Computed values

When ordered Ta1.5Nb0.5O5 [P4mm] is calculated with PBEsol, the volume is 19 Å³ per atom.
When Rb8GaNbO8 [C2/m] is calculated with SevenNet-l3i5 (machine-learned potential), the lowest optical phonon at the zone centre (negative if imaginary) is -195.8 cm⁻¹.
We ran PBE on YPb2TaO6 [P4/mmm] (under 12 GPa) and found that its calculated smallest direct gap is 1.430 eV.
When a sheet of NbWReS6 is calculated with r2SCAN (remark: doubtful), the electron effective mass is 0.87 electron masses.